Simulation summary

Q: What does r2SCAN+rVV10 give for one W atom on a substrate-free 1T-HfS2 single layer with an isolated S vacancy in the upper atomic plane of S (as-landed position, atom supplied from below) (remark: the spin state depends on the k-mesh)?
A: The local magnetic moment on the W atom from Hirshfeld partitioning is 0.49 Bohr magnetons and the net magnetic moment (spin) is 2 Bohr magnetons.

Task: estimate the r2SCAN+rVV10 result for one tungsten atom on free-standing graphene with a six-atom hole (one ring) whose 6 rim atoms are replaced by oxygen (at the saddle point for penetration through the sheet) (remark: the spin state depends on the k-mesh).
Answer: local magnetic moment on the W atom from Hirshfeld partitioning 5.00 Bohr magnetons and net magnetic moment (spin) 5.22 Bohr magnetons